Simulation summary

| Formula | Case | Functional | Remark | Intrinsic coercive field from the maximum slope of the switching path, forward [MV/cm] | Backward intrinsic coercive field (maximum-slope estimate from the switching path) [MV/cm] |
|---|---|---|---|---|---|
| Gd-substituted polar orthorhombic ZrO₂ with Gd on 6.25% of cation sites and 1.56% of the O sites vacant to compensate it | no applied stress, one quasirandom Zr₃₀Gd₂O₆₃ supercell, single-domain homogeneous reversal by way of the T phase (P4_2/nmc) | r²SCAN | the same calculation in r2SCAN+rVV10 missed its lab check; real films switch at far lower fields | 6.1 | 4.4 |
| polar orthorhombic (Pca21) Hf0.5Zr0.5O2 | stress-free, one quasi-random Hf16Zr16O64 cell, uniform polarization reversal through the tetragonal structure | GGA-PBEsol | the same calculation in r2SCAN+rVV10 missed its lab check; real films switch at far lower fields | 14.3 | 14.3 |
| Al-substituted polar orthorhombic Hf₀.₅Zr₀.₅O₂ with Al on 6.25% of cation sites and 1.56% of the O sites vacant to compensate it | -1% biaxially strained (001) film, disorder represented by a single Hf₁₅Zr₁₅Al₂O₆₃ SQS, concerted polarization flip, polar and spacer layers exchanging roles | GGA-PBEsol | the same calculation in r2SCAN+rVV10 missed its lab check; real films switch at far lower fields | 9.0 | 5.0 |
| wurtzite GaN with Zn on 25% of the cation sites and Nb on 12.5% of the cation sites | stress-free, one quasi-random Ga30Zn12Nb6N48 cell, uniform polarization reversal through the layered hexagonal structure | r²SCAN | the same calculation in r2SCAN+rVV10 missed its lab check; real films switch at far lower fields | 25.7 | 25.4 |
| Y-substituted polar orthorhombic Hf₀.₅Zr₀.₅O₂ with Y on 6.25% of cation sites and 1.56% of the O sites vacant to compensate it | uniform cation-plane-crossing switching path through Pbcm (oxygen crosses), (001) film, ε_biax = +2%, one quasirandom Hf₁₅Zr₁₅Y₂O₆₃ cell | r2SCAN+rVV10 | this method missed its lab check; real films switch at far lower fields | 16.5 | 15.6 |
| Sr-substituted polar orthorhombic ZrO₂ with Sr on 3.12% of cation sites and 1.56% of the O sites vacant to compensate it | zero stress, one Zr₃₁SrO₆₃ SQS supercell, coherent switching, oxygen moving across the cation planes, Pbcm pathway | LDA | the same calculation in r2SCAN+rVV10 missed its lab check; real films switch at far lower fields | 15.3 | 15.3 |
| polar orthorhombic (Pca21) Hf0.5Zr0.5O2 with Ge on 6.25% of the cation sites | (111) film at 0% biaxial strain, one quasi-random Hf15Zr15Ge2O64 cell, uniform polarization reversal with oxygen crossing the cation planes, through Pbcm | LDA | the same calculation in r2SCAN+rVV10 missed its lab check; real films switch at far lower fields | 17.4 | 18.8 |
| W-doped polar orthorhombic (Pca2_1) HfO₂ with W on 12.5% of the cation sites and compensating vacancies on 6.25% of the cation sites | no applied stress, one quasirandom Hf₂₆W₄O₆₄ supercell, single-domain homogeneous reversal by way of the T phase (P4_2/nmc) | LDA | the same calculation in r2SCAN+rVV10 missed its lab check; the tetragonal structure is distorted; real films switch at far lower fields | 27.9 | 32.2 |
| wurtzite Zn0.67Mg0.33O with Be on 8.33% of the cation sites | stress-free, one quasi-random Zn28Mg16Be4O48 cell, uniform polarization reversal through the layered hexagonal structure | LDA | the same calculation in r2SCAN+rVV10 missed its lab check; real films switch at far lower fields | 14.6 | 15.0 |
| charge-compensated Gd/Sc co-doped polar orthorhombic Hf₀.₅Zr₀.₅O₂ (Pca2_1) with Gd on 6.25% and Sc on 6.25% of cation sites and vacancies on 3.12% of O sites | zero stress, one Hf₁₄Zr₁₄Gd₂Sc₂O₆₂ SQS supercell, coherent switching, oxygen moving across the cation planes, Pbcm pathway | GGA-PBEsol | the same calculation in r2SCAN+rVV10 missed its lab check; the polar phase is strongly distorted; real films switch at far lower fields | 19.4 | 22.9 |
| wurtzite-type Al₀.₈₃Sc₀.₁₇N with yttrium substituted on 8.33% of the cation sites | no applied stress, one quasirandom Al₃₆Sc₈Y₄N₄₈ supercell, single-domain homogeneous reversal by way of the h-BN-type structure | LDA | the same calculation in r2SCAN+rVV10 missed its lab check; real films switch at far lower fields | 15.8 | 15.7 |
| noncentrosymmetric orthorhombic Pca2₁ polymorph of ZrO₂ | (111)-oriented layer strained biaxially by +1%, whole-crystal polarization flip by way of the tetragonal polymorph | LDA | the same calculation in r2SCAN+rVV10 missed its lab check; real films switch at far lower fields | 10.4 | 10.4 |